{"compound": "bare (001) surface of monoclinic HfO2", "system": "surface Hf atom (bonded to 4 O, and to C of the adsorbate; 0.9 Å below the adsorbate-free surface's top heavy atom) beside intact adsorbed SiMe3(NHSiMe3), coverage = 0.95/nm2", "method": "PBEsol ΔSCF on r2SCAN+rVV10 geometries", "remark": "its lab check passed, but had no case like this; the surface is metastable, as it has a lower form; at best metastable, as a reacted form is lower; a bond of the surface opens; less sure for a transition metal in a compound", "Hf 4f7/2 binding energy shift relative to the substrate peak [eV]": 0.24}